Computed values

Crystal  Space group  System  Method  Remark  Result
Hf2TaMoSi2 (hafnium tantalum molybdenum silicide)  Pmn2_1  -  PET-OMAD-S (machine-learned potential)  -  shear modulus (VRH average) 105.0 GPa; VRH Young's modulus 261.2 GPa; isotropic Poisson ratio (VRH) 0.243; polycrystalline longitudinal sound velocity 5.204 km s⁻¹; polycrystalline shear wave velocity 3.031 km s⁻¹; elastic-constant Debye temperature TD 391.6 K
RaHN  I4mm  O_N defect, 1 out of 8  PBEsol  -  energy of substitution -2.30 eV
Y3Sc3In2N8 (yttrium scandium indium nitride)  P2/m  V_In (q = 0) defect (site 2 of 2), 32-atom supercell, elemental reference states  r²SCAN  -  formation energy E_f 6.09 eV
intermetallic Mg9In2Sn  P4/mmm  Cd_Mg defect (site 1 of 4), 1 out of 36  HSE06  -  energy of substitution 0.16 eV
Bi2SbTe  R-3m  -  rev-vdW-DF2  doubtful: it includes the strain energy of another functional's geometry  ΔEf -0.03 eV/atom
intermetallic Ir4Ni  R-3m  (10-11) surface plane, d_slab = 9.3 Å  SCAN+rVV10  -  electronic density of states near the Fermi level (within about 0.2 eV) 1.295 states/eV per atom
Ni3Sn2Sb (nickel tin antimonide)  Cmcm  (100) surface plane, d_slab = 17.7 Å  PBEsol  -  electronic density of states near the Fermi level (within about 0.2 eV) 0.546 states/eV per atom
Mg2HgZnSe2S2  C2  -  HSEsol  -  atomic volume 23.7 Å³ per atom
intermetallic NbNiAl2  P4/mmm  (110) surface plane, d_slab = 4.0 Å  BLYP  doubtful  electronic density of states near the Fermi level (within about 0.2 eV) 0.547 states/eV per atom
orthorhombic yttrium nickelate  -  (100) surface plane, d_slab = 11.0 Å  PBEsol  doubtful  work function Φ 5.56 eV
NbWO4 (niobium tungsten oxide)  I4_1md  (110) surface plane, d_slab = 4.9 Å  HISS  -  calculated band gap Eg 0.00 eV
Nb5SiAs2  C2/c  H_i (q = 0) defect, calculated in a cell of 32 atoms  SOGGA  -  electronic density of states near the Fermi level (within about 0.4 eV) 0.543 states/eV per atom
intermetallic Nb2Rh9Zn  P4/mmm  Ti_Nb defect, dopant: Ti, 12.5%  LDA  -  electronic density of states near the Fermi level (within about 0.4 eV) 0.894 states/eV per atom
intermetallic BaGa3  P6_3/mmc  -  r²SCAN  -  atomic volume 26.1 Å³ per atom
Sr2Rh  Fm-3m  (311) surface, 10.9 Å film  WC  doubtful: the cells may differ in a second way, such as a distortion that only some of them made, so their differences needn't come from the stated change  electronic density of states near the Fermi level (within about 0.2 eV) 0.696 states/eV per atom
lanthanum yttrium oxide  R-3  -  HSE06+BSE  doubtful  Eb (lowest direct exciton) 0.668 eV; EX (lowest bright state) 5.257 eV; n_BSE(589 nm) 2.083
intermetallic V4CrMn3  P4/mmm  (110) surface plane, d_slab = 6.0 Å  r²SCAN  doubtful  average nearest-neighbor distance 2.479 Å; z_max − z_min of the slab's atomic positions 4.489 Å; smallest interatomic separation 2.470 Å
Sr4BiBr5 (strontium bismuth bromide)  C2/m  -  r²SCAN  -  atomic volume 39.2 Å³ per atom
MgH6Cu3O6Cl2  P-3m1  -  PBEsol  -  maximum spin magnetic moment on a single atom 0.630 Bohr magnetons
Ba2MgS2I2  I4/mmm  (100) surface plane, d_slab = 12.4 Å  HSE06  -  CBM depth below vacuum 2.02 eV
Mg4N2HF  Imma  -  SCAN+rVV10  -  electron effective mass m* 0.71 m_0
NiAs-type aluminum arsenide  P6_3/mmc  Mn_Al defect, 1 out of 18  PBEsol  -  spin polarization ratio near the Fermi energy 5.73 %; total magnetization of the cell 3.252 Bohr magnetons; maximum spin magnetic moment on a single atom 3.223 Bohr magnetons
Zr4AuSnC2  P-6m2  neutral H interstitial, 32-atom cell, from the pure elements  HSE06  doubtful: it includes the strain energy of another functional's geometry  formation energy E_f 0.32 eV
In2AlAs3  Imm2  (010) surface, 12.6 Å film  LDA  -  calculated minimum vertical band gap 0.752 eV